Simulation summary

Q: What does DFT (r2SCAN) give for monoclinic Au3RuLa4(100) surface (Pm) (LaAu termination above Au)?
A: The E_vac − E_F is 2.7 eV.

Task: estimate the r²SCAN with HSE06 band edges result for Si replacing Al in monoclinic Al2Ca3As4 (C2/c) (in the growth limit that most favours this defect).
Answer: formation energy (charge +1, Fermi level at VBM) 0.07 eV, formation energy (charge 0, Fermi level at VBM) 1.41 eV and formation energy (charge -1, Fermi level at VBM) 2.81 eV

Q: What does DFT (r2SCAN) give for hexagonal Rh3W(10-11) surface (P63/mmc) (WRh termination above 2 Rh)?
A: The surface energy σ is 3.1 J m⁻².

Task: estimate the DFT (r2SCAN) result for AgZn2GaSe4 (I-42m).
Answer: volume per atom 24 Å³ per atom

Task: estimate the DFT (r2SCAN) result for orthorhombic TaBa2O5(101) surface (Pnma) (2 O termination above Ba).
Answer: sphere-integrated magnetisation of the outermost oxygen atoms 0.02 μB

Task: estimate the DFT (r2SCAN) result for triclinic Ru2Bi4O11 (P-1).
Answer: formation energy from the elements -1.2 eV/atom

Q: What does r²SCAN with HSE06 band edges give for S replacing F in hexagonal BaZnCO3F2 (P63/m) (remark: further charges may be stable)?
A: The emission FWHM at room temperature for electron capture in charge state 0 is 0.65 eV.

Q: What does hybrid DFT (HSE06) give for interstitial O in hexagonal Dy2O3 (remark: 4f levels left out)?
A: The (-2/0) charge transition level above the VBM is 2.63 eV and the (-2/0) charge transition level below the CBM is 3.12 eV.

Task: estimate the r²SCAN+U result for monoclinic NaFe(SO4)F·2H2O(100) surface (P21/m) (2 H termination above Na, from the bulk band edges).
Answer: electron affinity 1.6 eV

Q: What does r²SCAN+rVV10 give for the (001) surface of PbTe3 (P4/mmm) (ending in half a plane of PbTe over 2 Te)?
A: The E_vac − E_F is 4.6 eV.

Task: estimate the DFT (r2SCAN) result for orthorhombic Pt3Ni3Mn2(112) surface (Pmmm) (Pt3Ni3Mn2 termination above Pt3Ni3Mn2).
Answer: surface energy σ 1.9 J m⁻²

Q: What does hybrid DFT (HSE06) give for the (101) surface of La2OSe2 (Pnma) (ending in Se (out of LaSe) over La (out of LaSe) and Se, from the bulk band edges)?
A: The electron affinity is 3.6 eV.

Task: estimate the r²SCAN+rVV10 with HSE06 band edges result for Sb vacancy in GaAlSb2 (P-4m2).
Answer: emission linewidth at room temperature for hole capture by the -1 charge state 0.30 eV

Task: estimate the r²SCAN+rVV10 result for SrPu3Br8 (R-3m).
Answer: magnitude of the spin contribution to the plutonium magnetic moment in the presence of SOC 5.33 μB and total spin magnetization with SOC 17.59 μB per formula unit

Q: What does hybrid DFT (HSE06) give for Cl_i diffusion in rhombohedral TaLiO3 (R3c) (rhombohedral, 1+ charge state)?
A: The 3D migration energy barrier E_m is 0.96 eV.

Task: estimate the hybrid DFT (HSE06) result for N replacing O in orthorhombic MgSO4 (Pnma) (4c position, (x, y, z) = (0.35, 0.25, 0.46)).
Answer: (0/+1) charge transition level above the VBM 1.05 eV, (0/+1) charge transition level below the CBM 6.79 eV, (-1/0) charge transition level above the VBM 2.97 eV and (-1/0) charge transition level below the CBM 4.87 eV

Q: What does hybrid DFT (HSE06) give for the (01-12) surface of ternary skutterudite Rh2Ge3Se3 (R-3) (ending in half a plane of Rh4Ge2Se2 over 2 Se, from the bulk band edges)?
A: The electron affinity is 3.7 eV.

Q: What does DFT (r2SCAN) give for tetragonal Al2BaGe2(101) surface (I4/mmm) (Ge termination above Al)?
A: The E_vac − E_F is 4.2 eV.

Q: What does DFT (r2SCAN) give for MnP-type IrSi(100) surface (a half-occupied layer of Ir termination above Si)?
A: The outward relaxation of surface Ir atoms relative to the slab center is -0.15 Å.

Q: What does DFT (r2SCAN) give for a neutral P vacancy in Zr2Ni12P7 (P-6) (site 1e at 2/3 1/3 0, P-rich)?
A: The E_f (unrelaxed) is 2.23 eV and the total moment difference (final − initial) is 0.0 μB.

Q: What does r²SCAN+rVV10 with HSE06 band edges give for an interstitial H atom in anorpiment (As2S3) (in the growth limit that most favours this defect)?
A: The formation energy (charge +1, Fermi level at VBM) is 0.17 eV, the formation energy (charge 0, Fermi level at VBM) is 1.57 eV and the formation energy (charge -1, Fermi level at VBM) is 3.17 eV.

Task: estimate the DFT (r2SCAN) result for a neutral Ba vacancy in BaZnO2 (P3121) (Ba-rich).
Answer: E_f (unrelaxed) 9.30 eV and total moment difference (final − initial) 1.8 μB

Q: What does DFT (r2SCAN) give for monoclinic Sc6Se5S(131) surface (C2/m) (Sc termination above Sc4Se5S)?
A: The azimuthally averaged tensile surface stress is 2.5 N/m.

Q: What does hybrid DFT (HSE06) give for the (01-12) surface of Sr2YSbO6 (R-3) (ending in O over 2 Sr, from the bulk band edges)?
A: The electron affinity is -0.4 eV.

Q: What does DFT (r2SCAN) give for orthorhombic InPdCa(001) surface (Pnma) (In termination above Pd)?
A: The surface energy σ is 1.1 J m⁻².

Task: estimate the r²SCAN with HSE06 band edges result for a Se vacancy in cubic NbTaCu6Se8 (F-43m) (16e site (0.62, 0.62, 0.62)).
Answer: emission FWHM at room temperature for electron capture in charge state +1 0.33 eV

Task: estimate the r²SCAN with HSE06 band edges result for Mg replacing Tb in tetragonal TbPO4 (I41/amd) (remark: further charges may be stable; 4f levels left out).
Answer: (-1/0) charge transition level above the VBM 1.36 eV and (-1/0) charge transition level below the CBM 6.52 eV

Q: What does RPA+ on r²SCAN's orbitals give for Br migration by the vacancy mechanism in NaBr (rock-salt, charge +1)?
A: The migration energy for a nearest-neighbour jump of 4.21 Å is 0.79 eV.

Task: estimate the r²SCAN with HSE06 band edges result for Sc vacancy in SrCuScS3 (Cmcm) (in the growth that favours it most).
Answer: defect formation energy at mid-gap 0.98 eV

Q: What does r²SCAN+rVV10 with HSE06 band edges give for C on As's site in Sr3As4 (Fdd2) (site 16b at 0.09 0.5 0.0, in the growth that favours it most)?
A: The formation energy (charge +1, Fermi level at VBM) is 2.77 eV, the formation energy (charge 0, Fermi level at VBM) is 3.39 eV and the formation energy (charge -1, Fermi level at VBM) is 4.33 eV.

Q: What does r²SCAN+rVV10 with HSE06 band edges give for a Se vacancy in tetragonal CaSrSe2 (P4/nmm) (2c position, (x, y, z) = (0.25, 0.25, 0.38)) (remark: further charges may be stable)?
A: The (+1/+2) charge transition level above the VBM is 1.45 eV, the (+1/+2) charge transition level below the CBM is 1.55 eV, the (0/+1) charge transition level above the VBM is 2.49 eV and the (0/+1) charge transition level below the CBM is 0.50 eV.

Task: estimate the hybrid DFT (HSE06) result for the Mg-Mg pair (Mg_Ti–Mg_Ti) in anatase TiO2 (I41/amd) (remark: the host may rearrange around Mg_Ti–Mg_Ti(0); shallow levels aren't counted).
Answer: highest stable charge state 0 e